DFT results

## BiAlTeO₆(0001) [P3̄1c]
DFT-r2SCAN results
E_vac − E_VBM: 5.44 eV

## BiV₂SbO₈ [C2], carriers: holes
HSE06 with spin-orbit coupling where it matters, at 300 K results
valence-band DOS effective mass md* from HSE06: 5.06 mₑ

## RbSr₂BiO₅ [Immm]
DFT-r2SCAN results
crystallographic density Dx: 5.88 g cm⁻³
energy relative to competing phases: -26 meV atom⁻¹
cohesive energy Ec: 4.43 eV atom⁻¹

## CuZn₄O₅ [I4̄], temperature: 300
Boltzmann equation in r2SCAN+U results
mean relative phonon linewidth at 300 K (BTE, r2SCAN+U): 4.10 %
relative contribution of phonon coherences to the lattice thermal conductivity at 300 K (BTE, r2SCAN+U): 9.00 %